When the scandium gallium aluminum nitride Sc2GaAlN4 in I-4 (-3% uniaxial strain along [110]) is calculated with HSE06, the theoretical bandgap is 3.96 eV.

When CdAsI in P21/m (-3% biaxial strain in the (001) plane) is calculated with HSE06+D3(BJ), the theoretical bandgap is 0.00 eV.

We ran HSE06 on epsilon-MoO3 (+4.5% shear strain between [100] and [010]) and found that its theoretical bandgap is 3.16 eV. As measured, unstrained MoO3 (Pnma) has a band gap of 2.9 eV (direct).

We ran LDA on Zr4O2SbS in P-6m2 (+1.5% shear strain between [0001] and [1-100]) and found that its theoretical bandgap is 0.00 eV.

We ran HISS on the Zr-Ir-Co compound ZrIrCo4 in F-43m (+1.5% uniaxial strain along [001], other dimensions held) and found that its theoretical bandgap is 0.00 eV.

We ran HSE06 on K2Sn4SeS7 in P1 and found that its theoretical bandgap is 2.57 eV.

When TiSiO4 in P21 is calculated with B1WC, the theoretical bandgap is 5.25 eV.

When ScGa2BN4 in R3m (on the lattice of ScAl2BN4) is calculated with HSE06, the theoretical bandgap is 3.72 eV.

We ran HSE06 on the Rh-Cu-Pt compound Rh2Cu3Pt3 in C222 (on the lattice of Rh2Ir3Pt3) and found that its theoretical bandgap is 0.00 eV.

We ran MS2 on HfZrSi2C4 in P3m1 and found that its theoretical bandgap is 0.93 eV.

When the La-Ag-Ni compound La2Ag3Ni in Pmm2 is calculated with r2SCAN, the theoretical bandgap is 0.00 eV.

When the Ru-Ag-Co compound Ru2Ag2Co in R3m is calculated with BEEF-vdW, the theoretical bandgap is 0.00 eV.

When Gd4SnPTe2 in Imma (C2/m order with 46% unlike pairs) is calculated with HSE06, the theoretical bandgap is 0.00 eV.

We ran HSE12s on the platinum tantalum telluride PtTa2Te6 in C2/m and found that its theoretical bandgap is 0.00 eV.

We ran SOGGA on rocksalt YN in Fm-3m and found that its theoretical bandgap is 0.00 eV. As measured, it has a band gap of 1.5 eV.

We ran PBEsol on hexagonal WC in P-6m2 (-2.4% uniaxial strain along [1-100]) and found that its theoretical bandgap is 0.00 eV. Experimentally, unstrained WC (P-6m2) has a band gap of 0 eV (a metal, no gap).

We ran PBEsol on Hf3MoC3N in Amm2 and found that its theoretical bandgap is 0.00 eV.

We ran HSE06 on GaAlSe2 in I4/mcm and found that its theoretical bandgap is 0.61 eV.

When C7H6As2 in P21 (on the lattice of C7H6P2) is calculated with HSE06+D3, the theoretical bandgap is 2.55 eV.

We ran LDA on Cs2TlCl5 in I4mm and found that its theoretical bandgap is 2.29 eV.

When Cs2FeBrF6 in I4/mmm (+2.4% uniaxial strain along [110]) is calculated with HSE12, the theoretical bandgap is 3.73 eV.

When the Lu-Cd-Sn compound LuCdSn2 in P4/nmm is calculated with rev-vdW-DF2, the theoretical bandgap is 0.00 eV.

We ran HSE06 on the lithium lutetium niobium oxide LiLu2NbO6 in P21/c (+0.8% biaxial strain in the (010) plane) and found that its theoretical bandgap is 5.23 eV.

We ran r2SCAN on the Na-Mg-Zn-Bi compound NaMg2Zn2Bi3 in R-3m and found that its theoretical bandgap is 0.00 eV.

We ran HISS on C14H10N4S4 in C2/m (-3.6% uniaxial strain along [001]) and found that its theoretical bandgap is 0.00 eV.

We ran HSE06 on Fr4Mg2Se3S in Cm and found that its theoretical bandgap is 2.81 eV.

When Th4N2Bi2SO in C222 is calculated with HSE06, the theoretical bandgap is 0.62 eV.

We ran B1WC on PbZn3SeTe3 in Amm2 and found that its theoretical bandgap is 1.74 eV.

When Mg3Hg2Se2Te3 in Imm2 is calculated with HSE06, the theoretical bandgap is 1.45 eV.

We ran HSEsol on PuNTe in P4/nmm and found that its theoretical bandgap is 0.00 eV.

We ran r2SCAN on the Y-Pt-Ga compound Y2Pt2Ga3 in C2/m (on the lattice of Y2Ni2Ga3) and found that its theoretical bandgap is 0.00 eV.

We ran rVV10 on C6H2Br4 in P21/c and found that its theoretical bandgap is 3.08 eV.